Simulation summary

Compound; Symmetry; Theory; Mean Bader atomic volume of barium [Å3]; Mean Bader atomic volume of silver [Å3]; Mean Bader atomic volume of gold [Å3]
orthorhombic Ba2AgAu2; #71; r²SCAN; 28.2; 28.7; 32.1